Simulation summary

At the DFT-r2SCAN level, ordered Hf0.5Zr0.5Cu3 (space group R-3, No. 148) shows a L* of 78, an a* of -1, a b* value of 2 and a C*_ab of 3. At the DFT-r2SCAN level, Sc2Ni5GaB2 (space group P4/mbm, No. 127) shows a L* of 73, an a* of 3, a b* value of 5 and a C*_ab of 5. At the DFT-r2SCAN level, β-Dy shows a L* of 73, an a* of 1, a b* value of -4 and a C*_ab of 4. According to DFT-r2SCAN, ScTi4Fe5 (space group P4/mmm, No. 123) has a L* of 81, an a* of 2, a b* value of -1 and a C*_ab of 2.